Computed values

With rev-vdW-DF2 on r2SCAN+rVV10 geometries, we obtain for single Si atom on free-standing h-BN (monolayer), four-atom vacancy of one N and its three neighbours, 6 rim–H terminations (where it lands) a net spin magnetic moment μ_s of 2 μB. With HSE06-D3(BJ) on r2SCAN+rVV10 geometries, we obtain for a lone F atom on freestanding monolayer h-BN hosting a 21.8° tilt boundary of 5–7 rings with homonuclear B–B bonds (the relaxed defect's two sides differ, and one is called the upper, where it lands from above) a net spin magnetic moment μ_s of 1 μB. With HSE, we obtain for the adsorbed In atom on suspended single-layer penta-PdSe2 (remark: such sites, shapes and spins missed their lab check) a net magnetic moment from spin at q = +1 of 0.0 μB, a nearest-neighbor In–Pd distance in charge state +1 of 2.92 Å, a height of the In atom above the outermost atomic plane (q = +1) of 1.67 Å, a Bader (QTAIM) charge of the In atom, q = +1 of 0.71 e, a net magnetic moment from spin at q = 0 of 1 μB and a nearest-neighbor In–Se distance in charge state 0 of 2.91 Å. With HSE, we obtain for a regular C-C bond with an added S atom near the SiO2/polar-face 4H-SiC interface (model 4) (1.1 Å into the 4H-SiC from interface 1, the Si face, (0001), of 4H-SiC against SiO2) (remark: one site in one model; the defect moves or rebonds away from this site) a total spin magnetic moment (q = +1) of 1 μB, a nearest-neighbour distance of the S atom (S–C), q = +1 of 1.715 Å, a Q(S) from IAO analysis, charge state +1 of 0.70 e and a Hirshfeld spin moment of the S atom carrying the most spin, charge state +1 of 0.48 μB. With HSE, we obtain for the chlorine–oxygen-vacancy complex in the vicinity of the Si(001)–HfO2 interface (0.3 Å into the amorphous HfO2 from interface 1, the upper (001) face of Si against HfO2) (remark: one site in one model; the defect moves or rebonds away from this site) a total spin magnetic moment (q = +1) of 0.00 μB, a nearest-neighbour distance of the Cl atom (Cl–Si), q = +1 of 2.164 Å and a Q(Cl) from IAO analysis, charge state +1 of -0.23 e. Calculations on tin on the gallium site near the interface of a-Al2O3 on a-InGa3Zn2O8 (4.3 Å into the amorphous InGa3Zn2O8 from interface 1, at a site bonded to 4 O) with HSE (remark: one site in one model) yield a total spin magnetic moment (q = +1) of 0.00 μB, a nearest-neighbour distance of the Sn atom (Sn–O), q = +1 of 2.011 Å and a Q(Sn) from IAO analysis, charge state +1 of 1.74 e. Calculations on a vacant Al site close to the coherent, pseudomorphic Al0.25Ga0.75N/GaN(0001) interface (4.2 Å into the Al0.25Ga0.75N from interface 1, the Ga face, (0001), of GaN against Al0.25Ga0.75N, at a site bonded to 4 N) with HSE (remark: one site in one model) yield a total spin magnetic moment (q = -1) of 2 μB, a d_min(N–N) across the vacancy, q = -1 of 3.43 Å and a Hirshfeld spin moment of the N atom carrying the most spin, charge state -1 of 0.74 μB. With HSE, we obtain for V_O + S near the interface of a-Al2O3 on a-InGaZnO4 (5.1 Å into the amorphous Al2O3 from interface 1) (remark: one site in one model; the passivant doesn't stay bonded at the defect; the defect moves or rebonds away from this site) a total spin magnetic moment (q = +5) of 1 μB, a nearest-neighbour distance of the S atom (S–O), q = +5 of 1.571 Å, a Q(S) from IAO analysis, charge state +5 of 1.30 e and a Hirshfeld spin moment of the S atom carrying the most spin, charge state +5 of 0.52 μB.